NbTaO2Br4I2 in Cm, #8, under uniaxial strain of +1.6% in the [001] direction; r²SCAN+D3(BJ); longest Br–neighbour distance in the first coordination sphere 2.446 Å; mean strain normal to the load axis -0.329 %